The nitrogen–nitrogen complex (N_O–N_O) in m-ZrO2 (charge +2, spin 1, on the O site with 3 Zr at a mean 2.09 Å and the O site with 3 Zr at a mean 2.09 Å, about C1 symmetry, nucleus: Zr with 5 O at 2.03 to 2.17 Å and 2 N at 2.23 to 2.38 Å, 2.23 Å from the atom with the most spin) was studied in HSE06 hybrid DFT (remark: the ground state is unsure; the isotropic part lacks core polarization), where its ⁹¹Zr anisotropic hyperfine coupling constant b (A∥ = a + 2b) equals -5.08 MHz.

Within rev-vdW-DF2, the band of the bend of OH bonded to Si (mixed with the Si-O stretch of OH bonded to Si; motion of the slab's own bonds; the lower in wavenumber of 2 such; one mode per cell) at the reacting site before the step Zn-O-H* + Hf(NMe2)4 → Zn-O-Hf(NMe2)3* + HNMe2 (earlier: ZnMe2 binds at O-H and loses Me as CH4, then H2O replaces the grafted group's Me with OH, releasing CH4) on α-cristobalite SiO2(101) slab bearing 4.9 single silanols (≡Si-OH) per square nanometer of surface (cell area 1.6 nm²) (remark: such values missed their lab check in r2SCAN+rVV10) is found to have a band position (harmonic approximation) of 967 cm⁻¹.

Within HSE06 on r2SCAN geometries, an O atom (bonded to 2 In and 1 Ga; to 2 In and 2 Ga without the defect; 3.49 Å from the defect) at an O vacancy (charge +2; the missing O was bonded to 1 In and 2 Ga; nearest metals Ga at 2.1 Å, In at 2.2 Å, Ga at 2.6 Å, Ga at 2.8 Å and In at 3.6 Å) in indium gallium oxide (amorphous, 2 In per 1 Ga) (remark: such values missed their lab check; a learned potential made the glass; includes a lasting rearrangement of the glass) is found to have a C_Q(¹⁷O) of 5.61 MHz.

Within r2SCAN ΔSCF on r2SCAN+rVV10 geometries, an S atom (bonded to H and C, and to Hf of the surface) of intact adsorbed EtSH on a-HfO2 with F coverage of 6.7 nm⁻² (adsorbed at a surface density of 0.84 × 10¹⁴ per cm²) (remark: its lab check passed, but had no case like this; one small patch, and a learned potential made the glass; the surface is metastable, as it has a lower form) is found to have a S 2p3/2 binding energy (referenced to the vacuum level of the adsorbate-free surface, calibrated to one measured line) of 169.60 eV.